First-principles data

| formula | symmetry | system | method | density of states within about 0.4 eV of the Fermi level [states/eV per atom] | largest spin moment on one atom [μB] |
|---|---|---|---|---|---|
| RuIrCo | P3m1 | 3 GPa | PBEsol | 1.192 | 1.302 |